Computed values

Al$_{3}$InAs$_{4}$ (P$\bar{4}$3m, #215), Cr-for-Al substitution, alloy with ordered site occupancies / DD-RSH-CAM / nearest-neighbour Cr–As distance, charge state 0: 2.51 Å / Cr displacement from the ideal lattice site, charge state 0: 0.04 Å / nearest-neighbour Cr–As distance, charge state -1: 2.56 Å / Cr displacement from the ideal lattice site, charge state -1: 0.01 Å